Calculations on monoclinic Mg2P3SbSn2 [C2] with SevenNet-0 (machine-learned potential) yield a Debye temperature (elastic) of 229.4 K.